We ran r2SCAN+rVV10 on Ce-doped tetragonal HfO2 (P42/nmc) with 6.25% of the cation sites substituted (lattice-matched to the polar phase's (111) plane under +1% biaxial strain, own minimum-energy orientation, cation disorder from a single Hf30Ce2O64 SQS) (remark: the tetragonal cell is distorted, and is tetragonal only on average) and found that its mean Ce charge state from Bader partitioning, positive for electron loss is 2.43 e, its mean Hf charge state from Bader partitioning, positive for electron loss is 2.73 e and its mean O charge state from Bader partitioning, positive for electron loss is -1.36 e.
We ran r2SCAN+rVV10 on polar orthorhombic (Pca21) Hf0.5Zr0.5O2 with Ce on 6.25% of the cation sites ((111) growth plane, +3% biaxial strain, disorder represented by a single quasi-random Hf15Zr15Ce2O64 supercell) and found that its mean Ce charge state from Bader partitioning, positive for electron loss is 2.42 e, its mean Hf charge state from Bader partitioning, positive for electron loss is 2.74 e, its mean Zr charge state from Bader partitioning, positive for electron loss is 2.69 e and its mean O charge state from Bader partitioning, positive for electron loss is -1.35 e.